When CsCl-type iron rhodium is calculated with GGA-PBEsol (remark: without LO-TO splitting), the top zone-centre optical mode is 198 cm⁻¹. When AlZnLa6C2 [No. 123] is calculated with GGA-PBE (remark: doubtful: it includes the strain energy of another functional's geometry), the E_form is -0.2 eV per atom. We ran rSCAN on a nanosheet of Pt3SeS5 (in-plane ε_xx = ε_yy = +1.5%) (remark: doubtful) and found that its E_vac − E_CBM is 4.8 eV. When Al2Ga4P3As3 [No. 156] (under uniaxial strain of +1% in the [11-20] direction) is calculated with GGA-PBEsol, the electron effective mass m* is 0.12 m0. We ran LDA on GeSiN2O [No. 8] ((001) plane strained biaxially by +3%, remaining dimensions unchanged) and found that its mean nearest-neighbor separation is 1.719 Å, its minimum first-shell coordination distance d_min of Si is 1.652 Å and its maximum first-shell Si–neighbour separation r_max is 1.764 Å. When InGaAlN3 [P3m1] (+3.6% uniaxial strain along [0001]) is calculated with GGA-PBEsol, the mean transverse strain ε_trans is -0.786 %. We ran PET-OMat-S (machine-learned potential) on MoTaGeSi3 [No. 99] and found that its volume per atom is 15 Å^3/atom. When Zn2Mg2S3Se [No. 1] (ordered P1 structure with 50% unlike-atom pairs) is calculated with GGA-PBEsol, the E_form is -1.1 eV per atom.